Simulation summary

Task: estimate the r²SCAN result for α-Ga2O3(0001) contacted by LaGa2.
Answer: γ_int -1.10 J/m^2

Q: What does r²SCAN+rVV10 give for the cubic PrB6(111)/hexagonal AuSn(0001) interface?
A: The shortest nearest-neighbour distance across the interface is 2.17 Å.

Q: What does r²SCAN give for SiGe(001) contacted by Zr6FeAl2?
A: The γ_int is -0.77 J/m^2.

Q: What does r²SCAN+rVV10 give for Pnma TiB(001) on P3121 Te(10-10) (remark: this method failed a lab check: work of separation)?
A: The work of interfacial separation is 2.38 J/m^2.

Task: estimate the r²SCAN+rVV10 result for the bct In(101)/monoclinic NiPS3(001) interface.
Answer: shortest nearest-neighbour distance across the interface 3.28 Å and dipole potential step across the interface -0.80 eV

Q: What does r²SCAN+rVV10 with HSE06 band edges give for the BaO-ended cubic perovskite-structured BaZrO3(001)/Pt(001) interface?
A: The Ec − EF at the interface is 2.06 eV.

Q: What does r²SCAN+rVV10 give for the Co2Si-structured Ni2Si(100)/Sc(0001) interface (remark: this method failed its lab check)?
A: The work of separation (WoS) is 3.92 J/m^2, the work of adhesion (capped at twice the metal surface energy) is 3.00 J/m^2 and the contact angle θ is 0 deg.

Q: What does r²SCAN+rVV10 give for the trigonal Te(10-10)/rhombohedral NaTmS2(10-14) interface?
A: The work of interfacial separation is 0.32 J/m^2, the shortest nearest-neighbour distance across the interface is 3.13 Å and the dipole potential step across the interface is 0.07 eV.